Calculated properties

- RuO2 (space group P42/mnm), +0.5% biaxial strain in the (110) plane: SCAN electronic density of states near the Fermi level (within about 0.2 eV) 0.487 states/eV per atom
- Sn2TiTe2Se4 (space group C2/m): r2SCAN+rVV10 electronic density of states near the Fermi level (within about 0.2 eV) 0.388 states/eV per atom
- HfZr4N5 (space group I4/mmm), -2.4% biaxial strain in the (001) plane: LAK electronic density of states near the Fermi level (within about 0.2 eV) 0.292 states/eV per atom
- Cr3GaN (space group Cmcm): r²SCAN (remark: doubtful) electronic density of states near the Fermi level (within about 0.2 eV) 0.358 states/eV per atom, degree of spin polarisation around EF 2.42 %, largest atomic spin magnetic moment 2.529 Bohr magnetons